Simulation summary

With r2SCAN, we obtain for TiVMoB₆ (P6mm, no. 183) an E_form of -0.73 eV atom⁻¹.
Calculations on ThBiSb (Pnma, no. 62) with r2SCAN+rVV10 yield an E_form of -0.79 eV atom⁻¹.
With r2SCAN+rVV10, we obtain for Bi2TeSe (R-3m) an E_form of -0.13 eV atom⁻¹.
Calculations on SbBr₃ (R3̄c, no. 167) with r2SCAN yield an E_form of -0.62 eV atom⁻¹. As measured, SbBr3 (phase not stated) has a formation enthalpy of -62.1 kcal/mol (298 K).
With r2SCAN, we obtain for FeCoNi₂ (F4̄3m, no. 216) an E_form of -0.02 eV atom⁻¹.
With r2SCAN, we obtain for ScHf₇Os₈ (Pm3̄m, no. 221) an E_form of -0.76 eV atom⁻¹.
With rev-vdW-DF2, we obtain for CaYSbS (R3m, no. 160) an E_form of -1.64 eV atom⁻¹.
Calculations on CuHg₃O₄ (P2₁/c, no. 14) with r2SCAN+U yield an E_form of -0.51 eV atom⁻¹.
With r2SCAN+rVV10, we obtain for KAl₂GeAs (P2₁/c, no. 14) an E_form of -0.45 eV atom⁻¹.
With r2SCAN, we obtain for Li10Ca9La6Mg4Au16Te15 (P4/mmm) an E_form of -1.21 eV atom⁻¹.
With r2SCAN+rVV10, we obtain for La₂Ga₂Te (R3̄m, no. 166) an E_form of -1.28 eV atom⁻¹.
With r2SCAN, we obtain for type-II clathrate Si (Fd-3m) an E_form of 0.08 eV atom⁻¹.